Calculated properties

Crystal & Symmetry & System & Theory & Remark & E$_f$ [eV] \\
\hline
ilmenite-type sodium manganese trichloride & - & neutral chlorine interstitial, 30-atom cell, from the pure elements & PBEsol & - & 0.20 \\
Ge$_4$Si$_3$Sn$_5$ & Cm & neutral silicon-on-tin antisite defect (next to 1 Ge, 1 Si and 2 Sn), 36-atom cell, from the pure elements & optB88-vdW & doubtful: it includes the strain energy of another functional's geometry & -0.54 \\
BGaIn$_2$Sb$_4$ & Pmm2 & neutral gallium-on-indium antisite defect, 32-atom cell, from the pure elements & PET-OMat-S (machine-learned potential) & - & -0.18 \\
Zr4P3S & R-3m & neutral S vacancy, 32-atom cell, from the pure elements & r2SCAN & - & 3.21 \\
MgSe$_2$ & Pnnm & neutral magnesium-site vacancy, 24-atom cell, Se-rich & PBEsol & - & 1.64 \\
K2NaTlI4 & P2/m & neutral K vacancy (site 2 of 2), 32-atom cell, from the pure elements & r2SCAN & - & 4.09 \\
CoMn$_2$Ni$_3$Pd$_2$ & Pmm2 & neutral nickel-site vacancy (next to 4 Mn, 2 Ni and 6 Pd), 32-atom cell, from the pure elements & r2SCAN & - & 1.28 \\
Hg$_3$S$_2$Se$_4$Zn$_3$ & P3m1 & neutral sulfur-site vacancy (next to 4 Hg), 48-atom cell, from the pure elements & PET-OMAD-S (machine-learned potential) & - & 1.13 \\